* W3ZrS8 in P-6m2: DFT-LDA bulk modulus 67 GPa
* TiWNiSi3 in Amm2: r²SCAN formation energy -0.30 eV/atom
* tetragonal UFe₂P₂ in P4/nmm, +1.5% biaxial strain in the (001) plane, other dimensions held: MS1 net magnetic moment 0.04 μB/atom
* trigonal Ti₂ZrSe₂Te₄ in P3m1: r2SCAN+SOC density of states within about 0.2 eV of the Fermi level 0.503 states/eV per atom
* orthorhombic ZrSe₃ in Cmcm, at 4 GPa: rev-vdW-DF2 density of states within about 0.2 eV of the Fermi level 0.266 states/eV per atom
* rhombohedral Zn₃Hg₂Se₅ in R3m: r²SCAN formation energy -0.57 eV/atom
* SeO2 in P212121, at 3 GPa: rev-vdW-DF2 mean electron effective mass 0.73 m_e
* cubic Sc₂RuIr in Fm-3m: r²SCAN volume 16.4 Å³/atom
* tetragonal FePt₆Pd in P4/mmm: MACE-MPA-0 (machine-learned potential) volume 15.2 Å³/atom
* trigonal InGa₃P₄ in P3m1: GFN1-xTB (tight binding) volume 23.2 Å³/atom
* cubic CmO₂ in Fm-3m, -1% biaxial strain in the (111) plane: PBEsol+SOC net magnetic moment 1.86 μB/atom
* tetragonal Na₄TeO₅ in I4, +1% biaxial strain in the (110) plane, other dimensions held: TPSSh calculated band gap 2.98 eV